DFT results

Q: What does GGA-PBE give for a neutral Mo vacancy (site 2 of 2) in WMo3N4 in P-3m1 (32-atom cell)?
A: The density of states within about 0.4 eV of the Fermi level is 0.383 states/eV per atom.

Task: estimate the GGA-PBEsol result for GeCSi6 in R3.
Answer: density of states within about 0.4 eV of the Fermi level 0.145 states/eV per atom